Calculated properties

ωB97M-V//ωB97X-D3(BJ) run on the gas-phase dissociation Ir(NMe2)3⁺ → Ir(NMe2)2 + NMe2⁺ (rearranged) (remark: not checked against measurements) finished: fragmentation energy at 0 K = 1.93 eV
DD-PBE0 on HSE06 geometries run on wurtzite GaN (No. 186), Ca_Ga–Mn_Ga complex, charge -1, spin 2, about Cs symmetry, nucleus: Mn with 4 N at 1.87 to 2.04 Å, part of the defect and with the most spin (remark: transition-metal guests' couplings missed their lab check; the orbital term is left out, and may be large) finished: isotropic ⁵⁵Mn HFC a_iso = -94.5 MHz, dipolar part T of the ⁵⁵Mn hyperfine interaction (A∥ = a_iso + 2T) = 19.1 MHz
binary-encounter-Bethe (BEB) theory on G0W0 levels//ωB97X-D3(BJ) run on gaseous SiF3(dmp), name: (3-dimethylaminopropyl)trifluorosilane (remark: not checked against measurements) finished: 100 eV total electron ionisation (EI) cross-section = 21.4 Å², 200 eV total electron ionisation (EI) cross-section = 17.9 Å², 500 eV total electron ionisation (EI) cross-section = 10.9 Å², 1000 eV total electron ionisation (EI) cross-section = 6.75 Å²
LAK with a full core hole on r2SCAN geometries run on amorphous Ga-Zn oxide (Ga:Zn = 1:1), O atom (neighbours Ga at 1.83 Å (which has 4 O), Ga at 1.88 Å (4 O), Ga at 2.11 Å (5 O)), defect-free, quenched sample 7, 1 eV broadening, energy scale calibrated to ZnO's measured peak (remark: not checked against measurements; a learned potential made the glass) finished: cross section at the 1st of 3 maxima in the O K-edge NEXAFS spectrum = 1.16 Mb, O K-edge XAS peak cross-section (peak 2 of 3) = 0.99 Mb, maximum cross-section of the 3rd of 3 peaks in the O K-edge absorption spectrum = 0.56 Mb
a mean-field microkinetic model on RPBE//rev-vdW-DF2 (worse than guessing on published processes) run on three-step thermal ALD of CoSi2 with Co(CO)3(NO), SiH4 and H2 pulses, in that order, on CoSi2(110) with mixed Co–Si termination, doses: 10 Pa for 2 s then 100 Pa for 10 s then 100 Pa for 10 s, with 5 s purges (remark: this model missed its lab check; the model has no sink for the precursor's carbon, so any that stays limits growth; saturation is unsure, as dense layers rebuild the surface; no growth of CoSi2, with solid Si3N4 favoured; that may be false, as this functional puts deposition too far uphill; not yet steady) finished: net per-cycle Co growth at 100 °C = 0.00 atoms/nm², net per-cycle Si growth at 100 °C = 0.0060 atoms/nm²
DFT (r2SCAN) run on one bromine atom introduced into the amorphous WN structure, in one cell, at the most stable site, with nearby atoms W 2.55, W 2.58, W 2.58, N 2.63, N 2.71, N 2.81, N 2.81, W 3.02, W 3.21, W 3.22 Å away, without zero-point energy (remark: not checked against measurements; a site's energy may be too low, if the glass itself settled; a most stable site has a host atom moved to another place, and a lower one may have been missed; a learned potential made the glass) finished: solution energy Es per dissolved atom at the energetically preferred site, from Br2 gas = 1.43 eV
r2SCAN with semicore states run on amorphous InGaZnO_x (In/Ga/Zn molar ratio 4/1/1), O atom (bonded to 2 In and 2 Zn at 1.97 to 2.31 Å), pristine structure from quench run 5 (remark: such values missed their lab check; a learned potential made the glass) finished: electric quadrupole coupling constant C_Q of the O-17 nucleus = -2.88 MHz
rev-vdW-DF2 run on adlayer of NiCp on Ni/Si-terminated NiSi(010) (axes b < a < c), simulation cell of 1.73 nm² in the surface plane (remark: not checked against measurements; a forced packing, past saturation) finished: integral formation energy per adsorbate at 4.6 nm⁻², Ni(s)/CH4(g)/H2(g) references = 5.30 eV, integral formation energy per adsorbate at 5.2 nm⁻², Ni(s)/CH4(g)/H2(g) references = 5.80 eV